Crystal; Symmetry; System; Method; Result
Ag1 Mn1 S2; P63/mmc; -; HSE; highest spin magnetic moment among all atomic sites 2.116 μ_B
Ag2 Ga1 In1 Se1 Te3; Cm; ordered, space group Cm, 50% unlike pairs; MACE-MPA-0 (machine-learned potential); formation energy per atom -0.3 eV atom⁻¹
Co5 Mg1 Zr4; P4/mmm; constrained to the MgTi4Co5 lattice; GGA-PBEsol; calculated bandgap 0.0 eV
K2 S3; Cmc21; +2.4% [100] uniaxial strain; HSE; calculated bandgap 2.2 eV